Q: What does r²SCAN+rVV10 shifted to the HSE06 gap give for Ba2Mn2Sb2O in P63/mmc?
A: The computed energy difference ΔE (absorption onset minus band gap) is 0.31 eV, the direct-transition absorption onset at α = 10 × 10⁴ cm⁻¹ is 1.88 eV, the direct absorption coefficient at 589 nm is 18 per μm and the photovoltaic efficiency limit of a 0.5 μm film from direct optical transitions is 22.8 %.

Task: estimate the DFT-r2SCAN result for Sr₃Ce₃NpN₈ in R3̄m, rhombohedral.
Answer: Np spin moment magnitude (with SOC) 0.98 μ_B